DFT results

With HSE06-D3(BJ)//r²SCAN+rVV10, we obtain for the etch step (*O)SiF3 + HF(g) → *OH + SiF4(g) (HF breaking the last Si-O back bond; once the site has reacted with 2 HF) on amorphous SiO₂ surface with 4.1 fluorine atoms per square nanometer (four-coordinate Si site, Si-F = 1.56/1.57/1.57 Å and Si-O = 1.60 Å in the initial state, 1.60 Å bond dissociates, 1.45 nm² periodic cell) (remark: one edge is a state of the slab's back; one patch of a glass that a learned potential made; one site of one small amorphous model; the surface is metastable, as it has a lower form) a calculated gap of the thin slab with its surface states (before the step) of 7.71 eV, a highest occupied level of the slab (before the step, relative to vacuum) of -9.67 eV, a lowest unoccupied level of the slab (before the step, relative to vacuum) of -1.96 eV, a calculated gap of the thin slab with its surface states (at the transition state) of 7.68 eV, a calculated gap of the thin slab with its surface states (after the step, with any gaseous product gone) of 7.61 eV and a highest occupied level of the slab (after the step, with any gaseous product gone, relative to vacuum) of -9.43 eV.